According to r2SCAN+rVV10, rock-salt PdH has a relative energy of the sphalerite-type modification of -38 meV per atom.